Calculated properties

a collision-limit estimate on ωB97M(2)//PBE0-D3(BJ) gives the gas-phase reaction CoCl(CO)4 → CoCl(CO)3 + CO (remark: not checked against measurements; far from the other functionals; a ground state's spin is unsure) an upper bound on log10(k∞/s⁻¹) at 200 °C of 1.4, an upper bound on log10(k∞/s⁻¹) at 300 °C of 4.4 and an upper bound on log10(k∞/s⁻¹) at 400 °C of 6.6.
ωB97M-V//ωB97X-D3(BJ) gives the gas-phase dissociative ionization e⁻ + SnCl2(SMe2) → SnCl(SMe2)⁺ + Cl + 2 e⁻ (remark: not checked against measurements) a reaction threshold energy from thermochemistry at 0 K of 10.23 eV.
r2SCAN gives a pair made of B incorporated on the Ge sublattice and the H interstitial in zinc-blende SiGe (an ordered alloy, charge 0, C3v symmetry, atom: the defect's H, with 1 B and 1 Si as neighbours) an Einstein frequency along the stiffest axis (all other atoms fixed) of 1859 1/cm, a ν̃_E (intermediate-stiffness axis, all other atoms fixed) of 441 1/cm and an Einstein wavenumber along the softest principal axis (all other atoms fixed) of 440 1/cm.
HISS gives missing O atom with 2 H atoms added, near the boundary of amorphous SiO₂ on amorphous InGaZnO₄ (1.6 Å into the amorphous SiO2 from interface 1) (remark: one site in one model; the passivant doesn't stay bonded at the defect; includes a wider rearrangement of the stack; its depth differs with its charge; the same calculation in HSE06 missed its lab check) an ε(+4/+2) − E_VBM, a-InGaZnO₄ of 2.68 eV.
r2SCAN with HSE06 band edges predicts that C incorporated on the Zr sublattice in ZrO₂ (P4₂/nmc) (in the growth that favours it most, with chemical potentials relative to the elements of -1.89 eV for C and -8.96 eV for Zr) (remark: not checked against measurements) has an E_f(q = -2, EF = E_VBM) of 11.53 eV, an E_f(q = -3, EF = E_VBM) of 16.15 eV and a defect formation enthalpy with the Fermi energy at midgap of 2.34 eV.
ωB97M-V//r2SCAN+rVV10 gives the reaction N-H* + Mo(cht)(CO)3 → N-Mo(CO)3(cht·H)* (Mo(cht)(CO)3 = tricarbonyl(cycloheptatriene)molybdenum) on amorphous Si3N4 with 4.3 NH2 and 4.3 NH per nm² (1.16 nm² cell) (remark: r2SCAN+rVV10 missed its lab check on barriers; a higher saddle may lie on the way; a lower path may exist; its edge-sharing tetrahedra may be unusually reactive; one patch of a glass that a learned potential made; the slab has a lower form) a transition-state energy relative to the adsorbed state of 1.96 eV and an ETS relative to the separated reactants of 1.00 eV.
r2SCAN-D4//ωB97X-D3(BJ) gives gaseous IrF5 (name: iridium pentafluoride) (remark: the singlet is spin-contaminated, so the true gap is probably about twice this) a singlet–triplet electronic energy gap (ES − ET) of 0.24 eV.
PBEsol with spin–orbit coupling + Boltzmann transport gives D022 Al3Hf(112) with one adsorbed F atom per cell (116 Å² surface cell) (remark: the same calculation in r2SCAN missed its lab check on pure metals) a diffuse scattering fraction 1 - p (0 for specular scattering) of 0.858, a current-direction-averaged slope of film resistivity versus inverse thickness per surface, thick-film limit of 22.93 μΩ cm nm, a Δρ·d per surface, thick-film limit, I ∥ [111̄] of 27.57 μΩ cm nm, a Δρ·d per surface, thick-film limit, I ∥ [11̄0] of 18.29 μΩ cm nm, a diffuse scattering cross-section per defect, σ_diff of 16.2 Å² and an added resistivity × thickness versus the clean surface, scaled to one defect per nm² of 4.32 μΩ cm nm.
scalar-relativistic PBE0 gives the helium–strontium neutral-atom pair in isolation (lowest electronic state found, relative to the separate atoms) (remark: not checked against measurements) a pair potential V(r) at r = 3.5 Å of 0.063 eV and a pair potential V(r) at r = 3.75 Å of 0.036 eV.
r2SCAN+rVV10//rev-vdW-DF2 gives amidinate ligand loss from adsorbed Al(iPr-amd)(CH₃) to give Al(CH₃)* and iPr-amd* on the mixed Al–Ni termination of NiAl(110) (iPr-amd: N,N'-diisopropylacetamidinate) (remark: this method puts whole depositions too far uphill) a reaction energy with each species adsorbed separately of 0.40 eV.
r2SCAN+rVV10 gives the reaction Si-H + HCl → Si-Cl + H2 of one molecule with one Si-H bond in hydrogenated amorphous silicon carbide (a-SiC:H, 42 at.% H, Si₄₀C₄₄H₆₀ cell) (mean over 3 typical bonds) (remark: barely checked against measurements; the glass is a bond-switching model; probably about 0.2 eV too low, to judge by coupled cluster on molecules) a barrier height ΔE‡ relative to the infinitely separated molecule and glass of 1.69 eV and an Ea (from the molecule's lowest state next to the bond) of 1.57 eV.
HSE06 predicts that Kᵢ diffusion in diamond-cubic Ge (Fd3̄m) (path: the lowest for long-range travel, charge +1) (remark: the same calculation in r2SCAN missed its lab check) has a lowest principal value of the elastic dipole difference, saddle point minus orientation-averaged ground state (positive = expansive) of -9.7 eV, an intermediate principal value of the saddle-point elastic dipole tensor relative to the orientation-averaged ground state (positive = expansive) of 8.0 eV and a largest eigenvalue of ΔPij = Pij(saddle) − ⟨Pij(ground state)⟩ averaged over orientations (positive for lattice expansion) of 8.0 eV.
harmonic transition-state theory on rev-vdW-DF2 predicts that the reaction H2* → 2 H* on Rh(111) precovered with 13.9 H per nm² (1.01 nm² cell) (remark: this method missed its lab check on clean surfaces' barriers; the saddle is mainly another motion than the bond's breaking) has a 200 °C forward rate constant, log10(k/s⁻¹) of 12.7, a 300 °C forward rate constant, log10(k/s⁻¹) of 12.7, a 400 °C forward rate constant, log10(k/s⁻¹) of 12.7, a 300 °C reverse rate constant per site at unit coverages, log10(k/s⁻¹) of 7.0 and a log10 of the probability of reaction per impinging gas molecule at 300 °C, provided the layer does not block it of -0.3.
r2SCAN+rVV10 gives the P21/c monoclinic phase of HfO₂ with N dopants at 6.25% of anion sites and charge-neutralizing O vacancies at 3.12% of sites (stress-free, Hf32O58N4 cell) an ECN of Hf of 6.6, an average bond length of Hf of 2.125 Å, an ECN of O of 3.4, an average bond length of O of 2.127 Å, an ECN of N of 3.8 and an average bond length of N of 2.117 Å.
PBEsol + Boltzmann transport with a constant mean free path predicts that IrBaP (P2₁3) (r2SCAN structure) (remark: the same calculation in r2SCAN missed its lab check) has an ordinary Hall coefficient R0 in the weak-field limit at 295 K (negative for electron-like carriers) of 9.46 ×10⁻¹⁰ m³/C.
scalar-relativistic PBE0 predicts that a pair of neutral Na atoms in vacuum (lowest electronic state found, head-on collision, by centre-of-mass energy) (remark: not checked against measurements) has an apsis of the collision at 1000 eV of 0.3274 Å and an apsis of the collision at 3000 eV of 0.1954 Å.
DD-PBE0 gives interstitial H in amorphous In-Ga-Zn oxide (In:Ga:Zn = 2:1:2) (161-atom sample no. 1, Fermi level at the conduction band minimum, against ½H2) (remark: a learned potential made the glass; the activation energy is too high, to judge by measurements) a formation plus migration energy for long-range diffusion, from the lowest-energy site, charge state +1 of 0.49 eV.
TASK on r2SCAN geometries gives 3C-SiC (space group F-43m) doped with 1.8×10²¹ cm⁻³ Al occupying 3.7% of the C sites (periodic array of neutral dopants, at the undoped r2SCAN lattice, no spin-orbit coupling) (remark: not checked against measurements; one dopant per cell can't show mixed charge states) a number of mobile carriers per dopant in the bands of the host of 0.00.
r2SCAN+rVV10 predicts that the reaction Mo(C6H6)2 → C12H11Mo* + H* (by C-H scission) at a full inhibitor layer of (dimethylamino)trimethylsilane (bound by SiMe3(NMe2) → SiC5H14N* + ½ H2; 2.0 per nm²), less one molecule per cell, on bare Mo(110) (1.54 nm² cell) has a C–H distance between the reacting atoms in the transition state of 1.47 Å, a H–Mo distance between the reacting atoms in the transition state of 1.82 Å and a C–Mo distance between the reacting atoms in the transition state of 2.29 Å.
rev-vdW-DF2 predicts that the conversion of adsorbed Ir(CH₂CHCH₂)₂ and adsorbed hydrogen into adsorbed Ir(CH₂CHCH₂) and adsorbed CH₃CHCH₂ on Al/Ir-terminated IrAl(110) (remark: the path may not begin at the reactant's pose) has a d(Ir–C) at the transition state for the bond being cleaved of 2.41 Å, a length of the forming C-H bond in the transition state of 1.39 Å, a magnitude of the TS imaginary frequency with the slab atoms held fixed of 763 1/cm, a transition-state net Bader charge of the adsorbate of -0.83 e and a zero-point energy contribution to the forward activation barrier of 0.02 eV.
r2SCAN+rVV10 gives polar orthorhombic ZrO₂ (space group Pca2_1) with 3.12% of the cations replaced by Sc and 3.12% by Nb (stress-free, one quasi-random Zr30ScNbO64 cell, uniform polarization reversal with oxygen crossing the cation planes, through Pbcm) a mean anion displacement relative to the cations of 0.696 Å and an effective anion charge averaged over the switching path of -2.02 e.
r2SCAN gives an In atom (bonded to 6 O; 3.92 Å from the defect) at an O vacancy holding two H (charge 0; as two H on metals; the missing O was bonded to 2 In, 1 Ga and 1 Zn; nearest metals In at 2.1 Å, In at 2.1 Å, Ga at 2.3 Å, Zn at 2.8 Å and Ga at 3.3 Å) in amorphous phase of In-Ga-Zn-O with 3:1:2 cation stoichiometry (remark: such values missed their lab check, which had only other elements; a learned potential made the glass; includes a lasting rearrangement of the glass) a C_Q(¹¹⁵In) of 248 MHz and a quadrupolar asymmetry parameter ηQ of 0.63.
LAK + Landauer transport predicts that the (114)/[11̄0] STGB in C11b WSi₂ (remark: the same calculation in r2SCAN missed its lab check on pure metals' clean boundaries; sensitive to the cell, as the crystal has few channels) has a RA of 7.64 fΩ m², a mean reflection coefficient for electrons of 52.8 % and a Landauer conductance per unit area of 0.06910 ×10¹⁵ S/m².
ωB97M-V//ωB97X-D3(BJ) gives the gas-phase dissociation AlMe(OSiMe3) → Al(OSiMe3) + CH3 (remark: not checked against measurements) a D_0 of 1.25 eV.